Simulation summary

- MoNi3 [No. 223]: GAM total-energy difference E − E_Pmmn 75.08 meV per atom
- Au2CuIn [I4/mmm]: r2SCAN+SOC (remark: doubtful: it includes the strain energy of another functional's geometry) total-energy difference E − E_Pmmn 17.36 meV per atom